Calculated properties

dissociation of gaseous Cu(NH₂)₂ into Cu(NH₂) and NH₂ / ωB97M-V//ωB97X-D3(BJ) (remark: not checked against measurements; the double hybrid and the other functionals disagree) / bond dissociation energy at 0 K 2.65 eV